Computed values

Mo(321) with adsorbed BCl₃; rev-vdW-DF2 (remark: some starts fell apart, so it may be short-lived); smallest bond length between Cl of the adsorbate and Mo of the surface 2.53 Å; smallest bond length between B of the adsorbate and Mo of the surface 2.33 Å; longest chlorine-boron bond length in the adsorbate 1.93 Å